Computed values

Calculations on Zn$_{7}$SSe$_{6}$ (Imm2) (+2.4% axial strain in the [100] direction) with DFT-PBEsol yield a distance from S to its farthest first-shell neighbor of 2.378 Å and an average strain perpendicular to the loading direction of -0.725 %. With r²SCAN+rVV10, we obtain for ordered GeS$_{0.5}$Se$_{0.5}$ (Pm) (+2% (001) biaxial strain) a distance from S to its farthest first-shell neighbor of 2.473 Å and a lattice strain Δd/d$_{0}$ of the (001) planes of -1.099 %. With DFT-r2SCAN, we obtain for Cd$_{3}$HgZn$_{2}$S$_{6}$ (Cm) (+2.4% axial strain in the [100] direction) a distance from S to its farthest first-shell neighbor of 2.594 Å and an average strain perpendicular to the loading direction of -0.839 %. With DFT-PBEsol, we obtain for Ag$_{6}$GeCrS$_{8}$ (Pm) (+1% (010) biaxial strain) a distance from S to its farthest first-shell neighbor of 2.504 Å and a lattice strain Δd/d$_{0}$ of the (010) planes of -1.430 %. With r²SCAN+D3(BJ), we obtain for W$_{2}$Re$_{2}$SSe$_{7}$ (Pm) (+2.4% axial strain in the [100] direction) a distance from S to its farthest first-shell neighbor of 2.397 Å and an average strain perpendicular to the loading direction of -0.514 %. With DFT-PBEsol, we obtain for Hf$_{2}$Sn$_{2}$SeS$_{7}$ (P1) (+1% (001) biaxial strain) a distance from S to its farthest first-shell neighbor of 2.861 Å and a lattice strain Δd/d$_{0}$ of the (001) planes of -0.827 %. Calculations on monoclinic copper germanium sulfide (+2% (001) biaxial strain) with DFT-PBEsol yield a distance from S to its farthest first-shell neighbor of 2.362 Å and a lattice strain Δd/d$_{0}$ of the (001) planes of -1.404 %. With DFT (LDA), we obtain for Pt$_{3}$S$_{2}$Se$_{4}$ (Cm) (+2% axial strain in the [001] direction) a distance from S to its farthest first-shell neighbor of 2.409 Å and an average strain perpendicular to the loading direction of -0.495 %.